crystal	symmetry	functional	remark	highest-frequency Γ mode without LO–TO splitting [cm^-1]
Ta2WMo8	C2/m	DFT (PBEsol)	without LO-TO splitting	259
CuLaMgP2	P3m1	DFT (PBEsol)	without LO-TO splitting	377